{"formula": "S2 Sn1", "sg": "Pnnm", "case": "constrained to the PbS₂ lattice", "xc": "HSE06", "calculated smallest direct gap [eV]": 1.146, "lab value": "unstrained S2 Sn1 (CdI2 type, P-3m1): smallest direct gap = 2.88 eV (single crystal, forbidden direct transitions, optical absorption)"}
{"formula": "TaW3Ru2", "sg": "Cmmm", "xc": "PBEsol+DMFT", "largest lasting magnetic moment of any d shell in the paramagnetic regime [μB]": 0.213, "largest instantaneous d-shell moment m_inst [μB]": 1.559, "ratio of the quasiparticle effective mass to the band mass": 1.155}
{"formula": "KCd2InTe2Se2", "sg": "Fmm2", "xc": "r2SCAN+D3(BJ)-ATM", "mean atomic volume [Å^3/atom]": 33.1}
{"formula": "Ag1 Au6 Pd1", "sg": "Cmmm", "case": "constrained to the Au₆LiAg lattice", "xc": "HSE06", "DOS within ~0.2 eV of E_F [states/eV per atom]": 0.265}